Calculated properties

r2SCAN run on K2ZnCoO4 (No. 7) finished: crystallographic density Dx = 3.54 g/cm3, E_compound − E_competing phases = 51 meV atom⁻¹, cohesive energy = 3.89 eV per atom
r2SCAN+rVV10 run on Li2TeO4 (P4122) finished: crystallographic density Dx = 4.57 g/cm3, E_compound − E_competing phases = -42 meV atom⁻¹, cohesive energy = 4.18 eV per atom [lab value: density 4.48 g/cm³ (tetragonal, distorted inverse spinel, measured density)]
r2SCAN run on Ti2FeRh (Fm-3m) finished: crystallographic density Dx = 7.47 g/cm3, E_compound − E_competing phases = 34 meV atom⁻¹, cohesive energy = 5.39 eV per atom, electronic density of states at the Fermi level N(EF) = 0.59 per eV per atom
r2SCAN run on HfAu3 (Pmmn) finished: crystallographic density Dx = 17.78 g/cm3, E_compound − E_competing phases = -11 meV atom⁻¹, cohesive energy = 4.66 eV per atom, electronic density of states at the Fermi level N(EF) = 0.41 per eV per atom
r2SCAN+rVV10 run on Li3InTe3 (Cmc21) finished: crystallographic density Dx = 4.32 g/cm3, E_compound − E_competing phases = 58 meV atom⁻¹, cohesive energy = 3.02 eV per atom
r2SCAN run on Ni2Th7O12 (No. 139) finished: crystallographic density Dx = 9.87 g/cm3, E_compound − E_competing phases = 84 meV atom⁻¹, cohesive energy = 7.61 eV per atom
r2SCAN run on PbScAlS4 (No. 4) finished: crystallographic density Dx = 4.19 g/cm3, E_compound − E_competing phases = 96 meV atom⁻¹, cohesive energy = 4.53 eV per atom
r2SCAN+rVV10 run on LiLa4Te5 (No. 79) finished: crystallographic density Dx = 6.07 g/cm3, E_compound − E_competing phases = 8 meV atom⁻¹, cohesive energy = 4.85 eV per atom, electronic density of states at the Fermi level N(EF) = 0.46 per eV per atom
r2SCAN run on Dy4Mg7Ge6 (C2/m) finished: crystallographic density Dx = 5.68 g/cm3, E_compound − E_competing phases = 35 meV atom⁻¹, electronic density of states at the Fermi level N(EF) = 0.40 per eV per atom
r2SCAN run on Na2CdOsN4 (No. 121) finished: crystallographic density Dx = 5.36 g/cm3, E_compound − E_competing phases = 196 meV atom⁻¹, cohesive energy = 3.78 eV per atom
r2SCAN+rVV10 run on RbGa3F8 (No. 10) finished: crystallographic density Dx = 3.22 g/cm3, E_compound − E_competing phases = 131 meV atom⁻¹, cohesive energy = 4.13 eV per atom
r2SCAN+rVV10 run on CdGeN2 (Pna21) finished: crystallographic density Dx = 6.80 g/cm3, E_compound − E_competing phases = -26 meV atom⁻¹, cohesive energy = 3.91 eV per atom
r2SCAN+rVV10 run on CuPt7Sn8Te8 (No. 1) finished: crystallographic density Dx = 10.00 g/cm3, E_compound − E_competing phases = 43 meV atom⁻¹, cohesive energy = 4.43 eV per atom, electronic density of states at the Fermi level N(EF) = 0.21 per eV per atom
r2SCAN run on Cu7Se4 (No. 80) finished: crystallographic density Dx = 6.49 g/cm3, E_compound − E_competing phases = 33 meV atom⁻¹, cohesive energy = 3.54 eV per atom, electronic density of states at the Fermi level N(EF) = 0.31 per eV per atom
LDA run on Ir3Sn7 (No. 229) finished: crystallographic density Dx = 11.56 g/cm3, E_compound − E_competing phases = -15 meV atom⁻¹, electronic density of states at the Fermi level N(EF) = 0.12 per eV per atom
r2SCAN run on chalcopyrite BeGeAs2 finished: crystallographic density Dx = 4.86 g/cm3, E_compound − E_competing phases = -66 meV atom⁻¹, cohesive energy = 3.60 eV per atom